Task: estimate the r2SCAN meta-GGA result for N on the B site next to a H interstitial in hexagonal BN (remark: at or just beyond a band edge in HSE06).
Answer: transition level above valence band (+2/+1) -0.65 eV

Q: What does HSE06 hybrid DFT give for a H interstitial in AlInCu2S4 (No. 121)?
A: The transition level above valence band (+1/-1) is 1.18 eV and the transition level below conduction band (+1/-1) is 0.58 eV.

Q: What does DD-RSH-CAM give for Si incorporated on the Ga sublattice in Ga2InN3 (No. 36) (remark: further charges may be stable)?
A: The transition level above valence band (+1/0) is 2.41 eV and the transition level below conduction band (+1/0) is 0.02 eV.

Task: estimate the r²SCAN with HSE06 band edges result for Mn incorporated on the Sr sublattice in δ′-SrSiO3 (No. 14) (site 4e at 0.26 0.59 0.34) (remark: further charges may be stable).
Answer: transition level above valence band (+2/+1) 0.41 eV, transition level below conduction band (+2/+1) 6.10 eV, transition level above valence band (+1/0) 1.78 eV, transition level below conduction band (+1/0) 4.73 eV, transition level above valence band (0/-2) 5.58 eV and transition level below conduction band (0/-2) 0.93 eV